Relaxed structures from a DFT study of CoCp(CO)2 adsorbed on bare Si0.5Ge0.5(100), with buckled dimers (p(2×2))

They can include metastable forms and reference structures, such as a clean host or a free molecule. Learned potentials proposed many of the starting structures, and made any amorphous part.

A slab (C7CoGe28H21O2Si28), relaxed in r2SCAN+rVV10 with the first 32 atoms held:
87
Lattice="11.0667 0 0 0 11.0667 0 0 0 31" pbc="T T F"
H 3.598 0.842 5.015
H 9.121 0.841 5.006
H 4.704 1.916 5.021
H 10.257 1.954 5.036
H 0.807 3.582 5.037
H 6.372 3.599 5.017
H 1.93 4.685 5.029
H 7.483 4.721 5.046
H 9.133 6.326 5.044
H 3.584 6.371 5
H 4.724 7.489 5.036
H 10.237 7.505 5.044
H 0.831 9.102 5.049
H 6.342 9.119 5.042
H 1.928 10.234 5.017
H 7.467 10.225 5.018
Ge 2.767 0 5.959
Ge 8.3 0 5.959
Si 0 2.767 5.959
Ge 5.533 2.767 5.959
Ge 2.767 5.533 5.959
Si 8.3 5.533 5.959
Si 0 8.3 5.959
Si 5.533 8.3 5.959
Si 1.383 1.383 7.343
Ge 6.917 1.383 7.343
Si 4.15 4.15 7.343
Ge 9.683 4.15 7.343
Si 1.383 6.917 7.343
Si 6.917 6.917 7.343
Ge 4.15 9.683 7.343
Ge 9.683 9.683 7.343
Si 2.711 2.832 8.668
Si 0.033 5.538 8.707
Ge 5.544 5.507 8.731
Ge 2.771 8.247 8.734
Si 8.249 8.323 8.691
Si 5.564 11.053 8.71
Ge 0.007 0.03 8.761
Ge 8.328 2.723 8.794
Ge 4.094 1.377 9.943
Ge 9.632 6.916 10.003
Si 1.381 9.632 10.035
Si 6.919 4.116 10.1
Si 1.361 4.17 10.129
Si 9.725 1.39 10.222
Ge 4.195 6.905 10.222
Ge 6.923 9.7 10.188
Si 2.772 11.008 11.268
Ge 5.453 2.741 11.448
Si 8.255 5.53 11.38
Ge 10.998 8.35 11.434
Si 0.022 2.802 11.532
Ge 2.707 5.547 11.63
Si 5.564 8.309 11.623
Ge 8.404 11.051 11.683
Si 1.45 1.272 12.635
Si 4.072 9.737 12.794
Ge 9.645 4.249 12.877
Si 7.069 6.955 12.888
Ge 7.069 1.569 13.038
Ge 1.47 7.167 13.025
Ge 4.094 4.104 13.07
Si 9.778 9.608 13.064
Si 4.988 0.644 13.561
Si 6.255 4.917 13.67
Si 10.422 6.367 13.658
Si 0.648 10.645 14.03
Ge 3.121 2.08 14.151
Ge 7.944 3.369 14.547
Ge 8.72 7.893 14.504
Ge 2.458 8.938 14.511
C 0.529 0.669 15.686
O 0.665 4.133 15.804
C 1.259 3.163 15.977
Co 2.163 1.743 16.279
H 4.11 10.7 16.333
O 10.617 0.725 16.36
H 4.969 2.157 16.821
C 3.611 0.375 16.939
C 4.073 1.703 17.216
C 2.404 0.17 17.658
H 1.817 10.332 17.651
C 3.132 2.315 18.07
C 2.084 1.376 18.333
H 3.174 3.331 18.432
H 1.206 1.551 18.934
